strontium orthostannate in Pbam, neutral interstitial strontium (Sr_i), 28-atom simulation cell, with respect to the elemental phases; GGA-PBEsol; formation energy 3.10 eV
CdSnS2 in P4/mmm, neutral interstitial cadmium (Cd_i), 32-atom simulation cell, with respect to the elemental phases; BEEF-vdW (remark: doubtful: it includes the strain energy of another functional's geometry); formation energy 3.04 eV
GaAl3As4 in R3m, neutral vacant arsenic site (VAs) (site 2 of 4), 32-atom supercell under -2% (0001) biaxial strain ({111} of the parent cubic lattice), pure-element chemical potentials; PET-OMat-S (machine-learned potential); formation energy 3.45 eV
ScCu9In2 in C2/m, neutral vacant copper site (VCu) (site 3 of 3), 36-atom simulation cell, with respect to the elemental phases; r²SCAN; formation energy 1.01 eV
Ga4Al3Sb7 in R3, neutral copper interstitial (Cu_i), 28-atom simulation cell, with respect to the elemental phases; r²SCAN; formation energy 1.89 eV
NbV4In in F-43m, neutral V-on-Nb antisite, 24-atom cell, from the pure elements; HSE (remark: doubtful: it includes the strain energy of another functional's geometry); formation energy 0.79 eV
Nb2W5Mo5 in C2/m, neutral vacant niobium site (VNb), 36-atom simulation cell, with respect to the elemental phases; MS-PBEl (remark: doubtful: it includes the strain energy of another functional's geometry); formation energy 4.15 eV
SrYGa in P4/nmm, neutral yttrium-on-gallium antisite (YGa), 24-atom simulation cell, with respect to the elemental phases; r²SCAN; formation energy 3.92 eV
CdSn7O8 in Amm2, neutral vacant tin site (VSn) (site 5 of 5), 32-atom simulation cell, with respect to the elemental phases; optB88-vdW (remark: doubtful: it includes the strain energy of another functional's geometry); formation energy 3.78 eV
Pt12PdIn3 in P4/mmm, neutral vacant indium site (VIn) (site 1 of 2), 32-atom simulation cell, with respect to the elemental phases; GGA-PBEsol; formation energy 2.89 eV
Mg14CrGa in P-6m2, neutral vacant magnesium site (VMg) (next to 12 Mg), 32-atom simulation cell, with respect to the elemental phases; HSE (remark: doubtful: it includes the strain energy of another functional's geometry); formation energy 0.78 eV
LaHfCo10 in Pmmm, neutral interstitial lanthanum (La_i), 24-atom simulation cell, with respect to the elemental phases; PET-OMat-S (machine-learned potential); formation energy 3.67 eV
ZrRu2Si2 in I4/mmm, neutral Si vacancy, 25-atom cell, from the pure elements; optB88-vdW (remark: doubtful: it includes the strain energy of another functional's geometry); formation energy 2.48 eV
InGa5Sb6 in P1, neutral Ga-on-Sb antisite (site 3 of 6), 24-atom cell, from the pure elements; SevenNet-l3i5 (machine-learned potential); formation energy 0.53 eV
Ti12PtIn3 in P4/mmm, neutral Ti vacancy (site 1 of 5), 32-atom cell, from the pure elements; r²SCAN; formation energy 1.08 eV
H4MnO2Br2 in C2/m, neutral interstitial manganese (Mn_i), 36-atom simulation cell, with respect to the elemental phases; optB88-vdW (remark: not the ground state; doubtful: it includes the strain energy of another functional's geometry); formation energy 1.85 eV